Simulation summary

We ran HSE06 (partly with r2SCAN force constants) + T-matrix on H on C's site in 3C-SiC in F-43m (charge +1, H relaxed off the site, like an interstitial beside a vacancy) (remark: not checked against measurements; the defect's scattering is probably a little low; a weak resonance can come from the cell's size; from a small supercell, whose images affect the defect strongly) and found that its phonon-scattering resonance frequency f_res is 4.4 THz.